Computed values

## fluorite-type strontium chloride
GW (G₀W₀@PBE) results
calculated band gap: 7.71 eV
lab value: band gap = 7.5 eV